Calculated properties

formula, symmetry, method, calculated energy band gap [eV]
ordered Cd0.5Hg0.5Se, P-4m2, HSE, 0.57